Calculated properties

Ni3Si (I4/mmm) by r²SCAN -> ρ × λ (worst axis) 10.8 ×10⁻¹⁶ Ω m², transport spin polarisation 41 %